DFT results

β-Ga2O3 (C2/m), S on O's site, charge +3, spin 1/2, on the O site with 3 Ga at a mean 1.91 Å, about C1 symmetry, nucleus: O with 3 Ga at 1.80 to 1.95 Å, 2.96 Å from the atom with the most spin by HSE06 (remark: this charge is never the stable one) → ¹⁷O A_iso -6.95 MHz, ¹⁷O dipolar hyperfine coupling T (A∥ = a_iso + 2T) -6.04 MHz, ¹⁷O NQCC 6.55 MHz, EFG asymmetry parameter η 0.25, net unpaired spin inside the atomic Voronoi polyhedron 0.034 electrons, net s-electron spin within the atom's projector augmented-wave sphere 0.001 electrons
bare Mo(110), band of the up-and-down vibration of H bonded to three Mo (mixed with the in-plane vibration of H bonded to three Mo; one mode per cell) at the reacting site after the step BH3 → BH2* + H*, 1.1 nm² cell by rev-vdW-DF2 (remark: not checked against measurements; the product may have lower forms) → surface-normal component of the infrared intensity per cell 0.6 km/mol
activated complex in the gas-phase protolytic reaction between Ti(CH3O)Br3 and CH3OH that yields Ti(CH3O)2Br2 and HBr, singlet path by ωB97X-D3(BJ) → magnitude of ν_imag 708 cm-1, Hirshfeld charge of the first reactant fragment -0.07 e
β-Si3N4(0001) with 6.0 NH2 and 6.0 NH per nm², reaction N-SiH2(NHtBu)* + N → N-SiH(NHtBu)* + NH (hydrogen abstraction by a radical; following N-H* + SiH2(NHtBu)2 → N-SiH2(NHtBu)* + tBuNH2; the grafted Si is bonded to one NH of the surface), 1.50 nm² cell by r²SCAN+rVV10 (remark: not checked against measurements) → forward barrier from the adsorbed state 0.46 eV, transition-state energy relative to the separated reactants 0.29 eV, reverse barrier from the adsorbed products 0.21 eV, overall barrier for reaction and desorption, taken as the largest uphill energy difference from any earlier to any later state 0.53 eV